Computed values

## first transition state in the aqueous cleavage of the Si-N bond of SiF3-N(SiH3)2 (a cluster model of silicon nitride) by water (helped by acetic acid), 3 further explicit waters, etchant at 1 mol/L, associative path; at this point: Si-O forms
ωB97M-V/SMD//B3LYP-D4 results
Wiberg bond order between the central Si and the leaving N: 0.81
IAO net charge q(Si) of the central atom: 2.01 e
net atomic charge of the leaving N from IAO population analysis: -1.35 e
WBI of the forming Si–O bond: 0.20

## the first transition state in the aqueous cleavage of the Si-N bond of SiF3-N(SiH3)2 (a cluster model of silicon nitride) by F⁻, 1 further explicit water, etchant at 1 mol/L, associative path; at this point: Si-F forms
ωB97M-V/SMD//B3LYP-D4 results
Wiberg bond order between the central Si and the leaving N: 0.79
IAO net charge q(Si) of the central atom: 2.05 e
net atomic charge of the leaving N from IAO population analysis: -1.36 e
WBI of the forming Si–F bond: 0.08

## second intermediate in the aqueous cleavage of the Si-N bond of SiF3-NHSiF3 (a cluster model of silicon nitride) by F⁻, 3 further explicit waters, etchant at 1 mol/L, associative path; at this point: adduct
ωB97M-V/SMD//B3LYP-D4 results
Wiberg bond order between the central Si and the leaving N: 0.59
IAO net charge q(Si) of the central atom: 1.96 e
net atomic charge of the leaving N from IAO population analysis: -1.23 e
WBI of the newly formed Si–O bond: 0.35

## intermediate 2 for water attack cleaving the Si–N bond of SiF3–NHSiH3, a cluster model of silicon nitride, in aqueous solution, 4 further explicit waters, in pure water, associative path; at this point: adduct
ωB97M-V/SMD//B3LYP-D4 results
Wiberg bond order between the central Si and the leaving N: 0.73
IAO net charge q(Si) of the central atom: 1.96 e
net atomic charge of the leaving N from IAO population analysis: -1.18 e
WBI of the newly formed Si–O bond: 0.68

## aqueous first transition state for F⁻ cleavage of the Si-N linkage in SiF3-NHSiH3, a cluster representing silicon nitride, 2 further explicit waters, etchant at 1 mol/L, associative path; at this point: Si-F forms
ωB97M-V/SMD//B3LYP-D4 results
Wiberg bond order between the central Si and the leaving N: 0.86
IAO net charge q(Si) of the central atom: 2.06 e
net atomic charge of the leaving N from IAO population analysis: -1.23 e
WBI of the forming Si–F bond: 0.06

## the third transition state in the aqueous cleavage of the Si-N bond of Si(NH2)3-NHSiH3 (a cluster model of silicon nitride) by HF with H3PO4, 3 further explicit waters, etchant at 1 mol/L, its parts already together, associative path; at this point: Si-O forms and H transfer
ωB97M-V/SMD//B3LYP-D4 results
Wiberg bond order between the central Si and the leaving N: 0.80
IAO net charge q(Si) of the central atom: 1.81 e
net atomic charge of the leaving N from IAO population analysis: -1.19 e
WBI of the forming Si–O bond: 0.09

## transition state 3 for aqueous-phase rupture of the Si–N bond by OH⁻ in a Si(NH2)2F-NHSiH3 cluster representing silicon nitride, 6 further explicit waters, etchant at 1 mol/L, associative path; at this point: Si-N breaks and H transfer
ωB97M-V/SMD//B3LYP-D4 results
Wiberg bond order between the central Si and the leaving N: 0.34
IAO net charge q(Si) of the central atom: 1.80 e
net atomic charge of the leaving N from IAO population analysis: -0.95 e

## fourth transition state in the aqueous cleavage of the Si-N bond of Si(NH2)2F-N(SiH3)2 (a cluster model of silicon nitride) by HO2⁻ (keeping its O-O bond), 3 further explicit waters, etchant at 1 mol/L, associative path; at this point: H transfer
ωB97M-V/SMD//B3LYP-D4 results
Wiberg bond order between the central Si and the leaving N: 0.59
IAO net charge q(Si) of the central atom: 1.76 e
net atomic charge of the leaving N from IAO population analysis: -1.31 e

## the fourth transition state in the aqueous cleavage of the Si-N bond of Si(NH2)3-N(CH3)SiH3 (a cluster model of SiCN) by water, 3 further explicit waters, in pure water, associative path; at this point: H transfer
ωB97M-V/SMD//B3LYP-D4 results
Wiberg bond order between the central Si and the leaving N: 0.51
IAO net charge q(Si) of the central atom: 1.70 e
net atomic charge of the leaving N from IAO population analysis: -0.88 e

## third transition state in the aqueous cleavage of the Si-N bond of Si(NH2)2(OH)-N(SiH3)2 (a cluster model of silicon nitride) by HF with HCl, 3 further explicit waters, etchant at 1 mol/L, its parts already together, associative path; at this point: Si-O forms
ωB97M-V/SMD//B3LYP-D4 results
Wiberg bond order between the central Si and the leaving N: 0.69
IAO net charge q(Si) of the central atom: 1.83 e
net atomic charge of the leaving N from IAO population analysis: -1.34 e
WBI of the forming Si–O bond: 0.08

## third transition state in the aqueous cleavage of the Si-N bond of Si(NH2)2(OH)-NH2 (a cluster model of silicon nitride) by HF with HCl, 3 further explicit waters, etchant at 1 mol/L, its parts already together, associative path; at this point: 2 H transfers
ωB97M-V/SMD//B3LYP-D4 results
Wiberg bond order between the central Si and the leaving N: 0.45
IAO net charge q(Si) of the central atom: 1.81 e
net atomic charge of the leaving N from IAO population analysis: -0.77 e

## second transition state for breaking the Si-N bond between Si(OH)2F and NHSiH3 by HF plus HCl in water, in a cluster model of silicon nitride, 3 further explicit waters, etchant at 1 mol/L, its parts already together, associative path; at this point: Si-N breaks
ωB97M-V/SMD//B3LYP-D4 results
Wiberg bond order between the central Si and the leaving N: 0.09
IAO net charge q(Si) of the central atom: 2.04 e
net atomic charge of the leaving N from IAO population analysis: -1.02 e

## third stable intermediate on the aqueous OH⁻ pathway for Si-N bond breaking in Si(NH2)2(OH)-NHSiH3 as a cluster model of silicon nitride, 4 further explicit waters, etchant at 1 mol/L, associative path; at this point: adduct
ωB97M-V/SMD//B3LYP-D4 results
Wiberg bond order between the central Si and the leaving N: 0.40
IAO net charge q(Si) of the central atom: 1.77 e
net atomic charge of the leaving N from IAO population analysis: -0.96 e

## fifth transition state in the aqueous cleavage of the Si-N bond of Si(OSiH3)(NH2)2-NHSiH3 (a cluster model of silicon oxynitride) by HF with H3PO4, 3 further explicit waters, etchant at 1 mol/L, its parts already together, associative path; at this point: Si-N breaks
ωB97M-V/SMD//B3LYP-D4 results
Wiberg bond order between the central Si and the leaving N: 0.05
IAO net charge q(Si) of the central atom: 1.90 e
net atomic charge of the leaving N from IAO population analysis: -1.03 e

## second intermediate in the aqueous cleavage of the Si-N bond of Si(NH2)F2-N(SiH3)2 (a cluster model of silicon nitride) by HF2⁻ with NH4⁺, 3 further explicit waters, etchant at 1 mol/L, its parts already together, associative path; at this point: adduct
ωB97M-V/SMD//B3LYP-D4 results
Wiberg bond order between the central Si and the leaving N: 0.79
IAO net charge q(Si) of the central atom: 1.94 e
net atomic charge of the leaving N from IAO population analysis: -1.32 e

## fourth transition state in the aqueous cleavage of the Si-N bond of Si(NH2)(OH)2-NH2 (a cluster model of silicon nitride) by HF with HCl, 3 further explicit waters, etchant at 1 mol/L, its parts already together, associative path; at this point: Si-N breaks
ωB97M-V/SMD//B3LYP-D4 results
Wiberg bond order between the central Si and the leaving N: 0.06
IAO net charge q(Si) of the central atom: 1.99 e
net atomic charge of the leaving N from IAO population analysis: -0.88 e

## second TS of Si-N bond scission by the HF2⁻ ion in aqueous solution (SiF3-N(SiH3)2 cluster model of silicon nitride), 6 further explicit waters, etchant at 1 mol/L, associative path; at this point: Si-F forms and H transfer
ωB97M-V/SMD//B3LYP-D4 results
Wiberg bond order between the central Si and the leaving N: 0.68
IAO net charge q(Si) of the central atom: 1.96 e
net atomic charge of the leaving N from IAO population analysis: -1.35 e
WBI of the forming Si–F bond: 0.12

## the third intermediate in the aqueous cleavage of the Si-N bond of SiF3-N(SiH3)2 (a cluster model of silicon nitride) by acid hydrolysis with H3O⁺, 6 further explicit waters, etchant at 1 mol/L, associative path; at this point: adduct
ωB97M-V/SMD//B3LYP-D4 results
Wiberg bond order between the central Si and the leaving N: 0.46
IAO net charge q(Si) of the central atom: 1.99 e
net atomic charge of the leaving N from IAO population analysis: -1.11 e
WBI of the newly formed Si–O bond: 0.71

## first TS of aqueous Si–N scission in the silicon nitride cluster model Si(OH)3–NHSi(OH)3 by HF with added HCl, 3 further explicit waters, etchant at 1 mol/L, its parts already together, associative path; at this point: Si-F forms and H transfer
ωB97M-V/SMD//B3LYP-D4 results
Wiberg bond order between the central Si and the leaving N: 0.50
IAO net charge q(Si) of the central atom: 1.90 e
net atomic charge of the leaving N from IAO population analysis: -0.97 e
WBI of the forming Si–F bond: 0.17

## first intermediate in the aqueous cleavage of the Si-N bond of Si(CH3)2(NH2)-NHSiH3 (a cluster model of SiCN) by HF with H3PO4, 3 further explicit waters, etchant at 1 mol/L, its parts already together, associative path; at this point: adduct
ωB97M-V/SMD//B3LYP-D4 results
Wiberg bond order between the central Si and the leaving N: 0.74
IAO net charge q(Si) of the central atom: 1.62 e
net atomic charge of the leaving N from IAO population analysis: -1.15 e
WBI of the newly formed Si–F bond: 0.43

## third transition state in the aqueous cleavage of the Si-N bond of Si(OH)F2-NHSiH3 (a cluster model of silicon nitride) by HO2⁻ (keeping its O-O bond), 3 further explicit waters, etchant at 1 mol/L, associative path; at this point: H transfer
ωB97M-V/SMD//B3LYP-D4 results
Wiberg bond order between the central Si and the leaving N: 0.37
IAO net charge q(Si) of the central atom: 1.92 e
net atomic charge of the leaving N from IAO population analysis: -0.94 e

## the second transition state in the aqueous cleavage of the Si-N bond of Si(CH3)(NH2)2-NHSiH3 (a cluster model of SiCN) by H2F3⁻, 3 further explicit waters, etchant at 1 mol/L, associative path; at this point: 2 H transfers
ωB97M-V/SMD//B3LYP-D4 results
Wiberg bond order between the central Si and the leaving N: 0.79
IAO net charge q(Si) of the central atom: 1.72 e
net atomic charge of the leaving N from IAO population analysis: -1.18 e

## second intermediate in the aqueous cleavage of the Si-N bond of Si(NH2)(OH)2-NHSiH3 (a cluster model of silicon nitride) by HF with H3PO4, 3 further explicit waters, etchant at 1 mol/L, its parts already together, associative path; at this point: adduct
ωB97M-V/SMD//B3LYP-D4 results
Wiberg bond order between the central Si and the leaving N: 0.44
IAO net charge q(Si) of the central atom: 1.84 e
net atomic charge of the leaving N from IAO population analysis: -0.93 e

## 2nd TS for Si-N cleavage with HF2⁻(aq) as the etching species and the SiF3-NHCH3 cluster standing in for SiCN, 3 further explicit waters, etchant at 1 mol/L, associative path; at this point: 2 H transfers
ωB97M-V/SMD//B3LYP-D4 results
Wiberg bond order between the central Si and the leaving N: 0.64
IAO net charge q(Si) of the central atom: 2.03 e
net atomic charge of the leaving N from IAO population analysis: -0.77 e

## fourth transition state in the aqueous cleavage of the Si-N bond of Si(NH2)2(OH)-NH2 (a cluster model of silicon nitride) by HO2⁻ (keeping its O-O bond), 3 further explicit waters, etchant at 1 mol/L, associative path; at this point: Si-N breaks
ωB97M-V/SMD//B3LYP-D4 results
Wiberg bond order between the central Si and the leaving N: 0.10
IAO net charge q(Si) of the central atom: 1.77 e
net atomic charge of the leaving N from IAO population analysis: -0.84 e

## the second transition state in the aqueous cleavage of the Si-N bond of Si(NH2)(OH)2-NH2 (a cluster model of silicon nitride) by HF with H3PO4, 3 further explicit waters, etchant at 1 mol/L, its parts already together, associative path; at this point: Si-F forms and 2 H transfers
ωB97M-V/SMD//B3LYP-D4 results
Wiberg bond order between the central Si and the leaving N: 0.46
IAO net charge q(Si) of the central atom: 1.85 e
net atomic charge of the leaving N from IAO population analysis: -0.76 e
WBI of the forming Si–F bond: 0.14

## first intermediate in the aqueous cleavage of the Si-N bond of Si(NH2)2F-N(SiH3)2 (a cluster model of silicon nitride) by HO2⁻ (keeping its O-O bond), 3 further explicit waters, etchant at 1 mol/L, associative path; at this point: adduct
ωB97M-V/SMD//B3LYP-D4 results
Wiberg bond order between the central Si and the leaving N: 0.69
IAO net charge q(Si) of the central atom: 1.77 e
net atomic charge of the leaving N from IAO population analysis: -1.32 e
WBI of the newly formed Si–O bond: 0.51

## the second intermediate in the aqueous cleavage of the Si-N bond of SiCl(OH)2-NHSiH3 (a cluster model of nitride with leftover Cl) by H2PO4⁻, 3 further explicit waters, etchant at 1 mol/L, associative path; at this point: adduct
ωB97M-V/SMD//B3LYP-D4 results
Wiberg bond order between the central Si and the leaving N: 0.47
IAO net charge q(Si) of the central atom: 1.77 e
net atomic charge of the leaving N from IAO population analysis: -0.94 e

## TS-4 in the aqueous H2F3⁻ etching of silicon nitride, modelled as Si-N bond cleavage in the Si(NH2)F2-NHSiH3 cluster, 3 further explicit waters, etchant at 1 mol/L, associative path; at this point: 3 H transfers
ωB97M-V/SMD//B3LYP-D4 results
Wiberg bond order between the central Si and the leaving N: 0.56
IAO net charge q(Si) of the central atom: 1.90 e
net atomic charge of the leaving N from IAO population analysis: -1.08 e

## fourth intermediate in the aqueous cleavage of the Si-N bond of Si(NH2)3-NHSiH3 (a cluster model of silicon nitride) by water (helped by H3PO4), 3 further explicit waters, etchant at 1 mol/L, associative path; at this point: adduct
ωB97M-V/SMD//B3LYP-D4 results
Wiberg bond order between the central Si and the leaving N: 0.43
WBI of the newly formed Si–O bond: 0.69

## the first transition state in the aqueous cleavage of the Si-N bond of Si(NHSiH3)2F-NHSiH3 (a cluster model of silicon nitride) by acetic acid, 3 further explicit waters, etchant at 1 mol/L, associative path; at this point: Si-O forms
ωB97M-V/SMD//B3LYP-D4 results
Wiberg bond order between the central Si and the leaving N: 0.58
IAO net charge q(Si) of the central atom: 1.84 e
net atomic charge of the leaving N from IAO population analysis: -0.99 e
WBI of the forming Si–O bond: 0.10

## initial intermediate of aqueous F⁻ cleavage of the Si-N bond in SiF3-N(CH3)SiH3, a cluster model for SiCN, 3 further explicit waters, etchant at 1 mol/L, associative path; at this point: adduct
ωB97M-V/SMD//B3LYP-D4 results
Wiberg bond order between the central Si and the leaving N: 0.74
IAO net charge q(Si) of the central atom: 1.99 e
net atomic charge of the leaving N from IAO population analysis: -1.03 e